DFT results

| formula | symmetry | case | functional | remark | result |
|---|---|---|---|---|---|
| Hf₀.₅Zr₀.₅O₂:Ba (6.25 cat%) in the monoclinic P21/c phase with compensating V_O on 3.12% of sites | - | fully relaxed, single Hf₁₅Zr₁₅Ba₂O₆₂ SQS | DFT (r2SCAN) | not checked against measurements | orientationally averaged ε_∞ 4.66 |
| LiRhGa2 | Fm-3m | - | DFT (r2SCAN) | not checked against measurements | open-sheet share of the Fermi surface area 84 %; S_h,closed/S_FS (area ratio, closed hole pockets to total Fermi surface) 16 % |
| amorphous indium zinc oxide (1:1 In:Zn) with one O replaced by N | - | at an O site with original bond lengths of 1.86 and 1.88 Å (Zn–O) and 2.07 Å (In–O) | hybrid DFT (HSE06) | a learned potential made the glass; not checked against measurements, and a related check on crystals missed; one site in one model | energy change on filling the oxygen vacancy from ½N₂ (charge 0 before and -1 after, Fermi level at the conduction band edge, negative if favourable) 1.04 eV; energy change on filling the oxygen vacancy from ½N₂ (charge +2 before and -1 after, Fermi level at the conduction band edge, negative if favourable) 0.22 eV |
| neutral P atom interacting with a neutral Ag atom in vacuum | - | positive sign corresponds to δ+ on Ag, lowest electronic state obtained | scalar-relativistic r²SCAN | - | electric dipole moment at an internuclear distance of 2 Å 2.66 D; electric dipole moment at an internuclear distance of 2.2 Å 2.80 D |
| 3C-SiC | F-43m | interstitial Fe, neutral, 2 unpaired electrons, 1e20 defects/cm³ | PBEsol (partly with r²SCAN force constants) + T-matrix and Boltzmann transport | the same calculation in r2SCAN missed its lab check; leaves out scattering by the defect's spin or reorientation; may not be converged in the phonon mesh; from a small supercell, whose images affect the defect strongly; the force constants are rough | κ_lat at 300 K with defect-induced IFC changes alone (defect mass set to zero) 274 W m⁻¹ K⁻¹ |
| Mo-Al compound Mo₃Al | Pm3̄n, No. 223 | interstitial fluorine (Fᵢ) diffusion, HF/H₂ atmosphere at 1 bar per gas, treated as a dilute solid solution with no compound precipitation | PBEsol + harmonic transition-state theory on rescaled r²SCAN geometries and vibrations | not checked against measurements | log₁₀[Φ/(atoms m⁻¹ s⁻¹)] at 100 °C -40.8; log₁₀[Φ/(atoms m⁻¹ s⁻¹)] at 400 °C -14.8; log₁₀[Φ/(atoms m⁻¹ s⁻¹)] at 800 °C -2.6 |
| a-In-Zn-O (cation ratio In:Zn = 1:3) | - | O atom (bonded to 1 In and 3 Zn; to 4 Zn without the defect; 3.23 Å from the defect) at an O vacancy holding two H (charge +2; as one H on metal and a hydroxyl; the missing O was bonded to 1 In and 3 Zn; nearest metals Zn at 1.9 Å, Zn at 1.9 Å, In at 2.4 Å, Zn at 2.5 Å and Zn at 3.0 Å) | DFT (r2SCAN) | not checked against measurements; a learned potential made the glass; without the cell's charged background, about 0.2 eV higher per unit of positive charge; with the core hole its sign may differ | initial-state O 1s binding energy relative to the average for oxygen in the defect-free film 0.23 eV; O 1s binding energy shift without final-state effects, relative to the same atom in the absence of the defect 0.28 eV |
| polar orthorhombic (Pca21) ZrO2 with Gd on 3.12% of the cation sites, Ga on 3.12% of the cation sites and compensating vacancies on 1.56% of the O sites | - | stress-free, one quasi-random Zr30GdGaO63 cell, single domain, axis 1 the long one and 3 along the polarization as counted from fluorite | DFT (PBEsol) | not checked against measurements | elastic constant C44 70 GPa; elastic constant C55 68 GPa; elastic constant C66 104 GPa |
| the gas-phase dissociative ionization e⁻ + SiF4(NH3) → SiF3(NH3) + F⁺ + 2 e⁻ | - | - | B2GP-PLYP-D3(BJ)//ωB97X-D3(BJ) | not checked against measurements | thermochemical threshold at 0 K 24.18 eV |
| Si–N bond-breaking reaction of Si(NH₂)₃-NH₂ (a cluster representing silicon nitride) with HF and acetic acid in water | - | reactants plus 3 explicit H2O, preformed etchant complex conc. 1 M, associative mechanism | LC-ωPBE-D3(BJ)/SMD//B3LYP-D4 | this method missed its lab check | ΔG (separated reactants → TS5, H transfer, T = 25 °C) -57.0 kJ mol⁻¹; ΔG of the fifth intermediate (adduct) vs. separated reactants at 25 °C -117.3 kJ mol⁻¹; ΔG(TS6, Si–N cleavage) vs. separated reactants at 25 °C -73.2 kJ mol⁻¹; product-complex free energy at 25 °C, referenced to the free reactants -125.6 kJ mol⁻¹ |
| Sn at the coincidence interface of Cu(111) with two sheets of graphene | - | one solute atom per 0.66 nm², matched at 12:13 surface cells, rotated by 16.1°, graphene strained by -1.5% and -1.5% | rev-vdW-DF2 | the same calculation in r2SCAN missed its lab check; an idealized interface, with no sites tried inside the graphene | Rice-Wang strengthening potency per solute atom for solute remaining on graphene after fracture (negative for an embrittler) 3.47 eV |
| reaction Ti(NH3)CpCl2* → TiCpCl2* + NH3* on N/Ti-terminated TiN(100) | - | - | r²SCAN+rVV10//rev-vdW-DF2 | the same calculation in rev-vdW-DF2 missed its lab check | transition-state energy relative to the adsorbed reactant 0.04 eV |
| aqueous cleavage of the P-O bond of PO(OH)2-OPO(OH)2 (a cluster model of phosphosilicate glass) by HF with H3O⁺ | - | reactants plus 3 explicit H2O, preformed etchant complex conc. 1 M, associative mechanism | ωB97M-V/SMD//B3LYP-D4 | this method missed its lab check; the change with temperature is unreliable | largest free energy barrier at 80 °C measured from the reactants or any preceding minimum 77.9 kJ mol⁻¹; base-10 logarithm of the per-bond Eyring rate in s⁻¹ at 80 °C and a pre-associated etchant concentration of 1 mol L⁻¹ 1.3 |
| amorphous oxide with a metal composition of In:Ga:Zn = 2:2:1 | - | O atom (neighbours Ga at 1.84 Å (which has 4 O), Zn at 1.94 Å (4 O), Ga at 1.97 Å (5 O)), defect-free, melt-quenched sample 2, broadened by 1 eV, energy scale aligned to the experimental peak of ZnO | r²SCAN with a full core hole | not checked against measurements; a learned potential made the glass | maximum cross-section σ_max of the 1st of 3 O K-edge absorption peaks 1.17 Mb; absolute height of the 2nd of 3 peaks in the oxygen K-edge absorption spectrum 0.96 Mb; oxygen K-edge X-ray absorption cross section at peak 3 of 3 0.70 Mb |
| elementary step MoO(HCl)(NH)Cl* → MoO(NH)Cl* + HCl* on the Mo/N termination of β-Mo₂N(001) | - | - | rev-vdW-DF2 | - | Mo-Cl bond length in the transition state (breaking bond) 3.75 angstrom; magnitude of the TS imaginary frequency with the slab atoms held fixed 50 cm⁻¹; q_Bader(ads) at the TS -1.14 e; ZPE(TS) − ZPE(reactant state) 0.00 eV |
| WS₂ (4 layers, stacked AbA BcB AbA BaB) | - | stacking written from the bottom layer up, anion sites capitalized | r²SCAN+rVV10 | - | a (constrained to the monolayer lattice constant a_ML) 3.173 angstrom |
| columbium | Im3̄m, No. 229 | Cu_Nb-V_Nb pair, ground-state configuration along the migration path | DFT (PBEsol) | this method missed its lab check | lowest principal value of the force dipole tensor (positive when it dilates the crystal) -16.6 eV; second-largest principal component of the elastic dipole tensor (positive if the defect expands the lattice) -16.6 eV; largest eigenvalue of the defect force-dipole tensor (positive when the defect expands the lattice) -13.8 eV |
| O₃(ads) on a-Al₂O₃, OH site density 7.2 /nm² | - | molecular adsorption, coverage 0.90 nm⁻² | r²SCAN+rVV10 | one small patch, and a learned potential made the glass; the surface is metastable, as it has a lower form | min. d(H···O), H-bond with surface O-H as the donor 2.01 angstrom; largest O-O bond length change upon adsorption 0.010 angstrom |
| amorphous oxide with a metal composition of In:Ga:Zn = 2:3:1 | - | Ga atom (bonded to 5 O; 2.37 Å from the defect) at interstitial H (charge +1; as a hydroxyl; nearest metals Ga at 2.4 Å, Ga at 2.7 Å, In at 2.7 Å, Zn at 2.8 Å and Ga at 2.9 Å) | HSE06 on r²SCAN geometries | such values missed their lab check; a learned potential made the glass | ⁷¹Ga quadrupolar coupling constant C_Q 15.3 MHz |
| a free-standing (110) film of 4 cation layers cut from tetragonal (P42/nmc) Hf0.5Zr0.5O2 | - | indexed on a 3.6 × 3.6 × 5.2 Å cell, Hf and Zr in alternate planes, with 2 × (O replaced by 2 F) on each face per 26 Å² cell | r²SCAN+rVV10 | not checked against measurements; the film left that phase as it relaxed, and what it became depends on the search | average Bader charge on the cations of cation plane 1, counting inwards from the surface (mean of the two sides) 2.77 e; average Bader charge on the cations of cation plane 2, counting inwards from the surface (mean of the two sides) 2.66 e |
| complex of one oxygen vacancy and 2 hydrogen atoms near the a-HfO₂/a-In₃GaZn₂O₈ interface | - | 6.4 Å into the a-In₃GaZn₂O₈ from interface 1 | TASK | one site in one model; shallow levels aren't counted; the passivant doesn't stay bonded at the defect | preferred charge state for a Fermi level at the valence band top of amorphous In₃GaZn₂O₈ 4 e; q(E_F = E_CBM), a-In₃GaZn₂O₈ 2 e |
| single Cu adatom at an Ni-substituted B-type step of Cu(111), with every second edge atom replaced by Ni | - | - | transition-state theory on r²SCAN+rVV10 | this method missed its lab check on barriers; the added element's arrangement is assumed; only a scale, as the barrier is under 3 kT | terrace diffusion hop rate per path at 25 °C 1.3e+11 s⁻¹; terrace diffusion hop rate per path at 100 °C 2.2e+11 s⁻¹; terrace diffusion hop rate per path at 250 °C 4.1e+11 s⁻¹; terrace diffusion hop rate per path at 400 °C 5.8e+11 s⁻¹ |
| bare tetragonal W2N(001), of the β-Mo2N type | - | surface N atom (bonded to 6 W; 2.3 Å below the surface's top heavy atom; one of 8 alike) | r²SCAN+rVV10 | the surface is metastable, as it has a lower form | shortest N–W bond length 2.01 angstrom; distance from N to its farthest bonded W neighbor 2.16 angstrom |
| transition structure for formation of AlH(CH₃)Cl and CH₃SiH₂SiH₃ via gas-phase ligand exchange of Al(CH₃)₂Cl with Si₂H₆ | - | singlet PES | ωB97X-D3(BJ) | - | modulus of the imaginary frequency ω‡ 351 cm⁻¹; bond length d_Al–Si of the additional bond between the two reacting species 2.60 angstrom; Mayer bond order of the additional Al–Si bond between the two reactants 0.29; total Hirshfeld charge of the reactant 1 fragment 0.03 e |